{"formula": "CaIn3", "sg": "P63/mmc", "case": "neutral B interstitial, 24-atom cell", "xc": "hybrid DFT (HSE06)", "DOS within ~0.4 eV of EF [states/eV per atom]": 0.414}
{"formula": "Ti2Pt3Pd3", "sg": "P63/mmc", "case": "Pd_Ti^{0} (site 1 of 2), cell size N_atoms = 48", "xc": "DFT (r2SCAN)", "DOS within ~0.4 eV of EF [states/eV per atom]": 0.481}
{"formula": "Mn3Fe3PtCo", "sg": "P4mm", "xc": "DFT (r2SCAN)", "DOS within ~0.4 eV of EF [states/eV per atom]": 0.704, "spin polarization near the Fermi level [%]": -58.77, "largest local magnetic moment (spin contribution) [μB]": 3.755}
{"formula": "Ti4ZnGeC2", "sg": "P-6m2", "case": "N_C, 1 in every 8 substituted", "xc": "r2SCAN+SOC", "DOS within ~0.4 eV of EF [states/eV per atom]": 0.451}
{"formula": "Ca2Mg3La", "sg": "P4/mmm", "xc": "vdW-DF-cx", "DOS within ~0.4 eV of EF [states/eV per atom]": 0.935}
{"formula": "Nb3V8Ru", "sg": "R3m", "xc": "DFT (r2SCAN)", "DOS within ~0.4 eV of EF [states/eV per atom]": 0.801}
{"formula": "Ti2InN", "sg": "R3m", "case": "H_i^{0}, cell size N_atoms = 28", "xc": "DFT (LDA)", "DOS within ~0.4 eV of EF [states/eV per atom]": 0.512}
{"formula": "TiVMo2N4", "sg": "P2/m", "xc": "DFT (r2SCAN)", "DOS within ~0.4 eV of EF [states/eV per atom]": 0.414}